amorphous SiO2 with 4.1 OH per nm², surface O atom (bonded to Si, and to Si of the adsorbate; 0.2 Å below the adsorbate-free surface's top heavy atom) beside reacted SiF2 (inserted into a surface Si-O bond), coverage 0.69 per nm² / HSE06 ΔSCF on r2SCAN+rVV10 geometries (remark: its lab check passed, but had no case like this; one small patch, and a learned potential made the glass; the surface is metastable, as it has a lower form; other products may be lower) / O 1s XPS binding energy referred to the vacuum level of the surface before adsorption and calibrated to a single measured peak 538.12 eV / O 1s chemical shift referenced to the substrate's own O 1s line -0.05 eV